Simulation summary

Within PW91, a neutral Si vacancy (site 4 of 4) in SnGeSi4N8 in Pm (28-atom cell) is found to have a total magnetic moment per cell of 4 Bohr magnetons and a maximum local spin moment of 0.366 Bohr magnetons.